K2HgO2 (space group I4/mmm), Sb_Hg defect, 1/5 substitution
functional: PBE+D3(BJ)
remark: doubtful: it includes the strain energy of another functional's geometry
energy of substitution: -0.21 eV